First-principles data

r²SCAN gives a tantalum-for-magnesium substitution (Ta(Mg)) (site 1 of 2) in Mg2SiO4 in P-3m1 (1 out of 8) a calculated widest gap in the density of states around EF of 4.187 eV and a calculated energy separation between the highest filled and lowest empty states of 0.161 eV. Experimentally, undoped Mg2SiO4 (forsterite, Pnma) has a band gap of 8.8 eV.
vdW-DF-cx predicts that In6Si6PTe17 in Cm has a calculated widest gap in the density of states around EF of 0.325 eV and a calculated energy separation between the highest filled and lowest empty states of 0.000 eV.
GGA-PBEsol gives B4PAs2Sb in R3m a calculated widest gap in the density of states around EF of 0.450 eV and a calculated energy separation between the highest filled and lowest empty states of 0.450 eV.
r2SCAN+rVV10 predicts that ZnAl2O4 spinel in Fd-3m has a calculated widest gap in the density of states around EF of 4.708 eV and a calculated energy separation between the highest filled and lowest empty states of 4.708 eV.